Simulation summary

monoclinic Ni<sub>2</sub>Mn<sub>3</sub>O<sub>8</sub> (C2/m, monoclinic) by the RPA on the spins' coupling (on r²SCAN+U's orbitals) → RPA energy gain of ferromagnetic over antiparallel alignment -70 meV per magnetic atom
InTaS2 (P-6m2) by r²SCAN, Reuss's bound at 300 K → Reuss bulk modulus K<sub>R</sub> at 300 K (r2SCAN) 51.3 GPa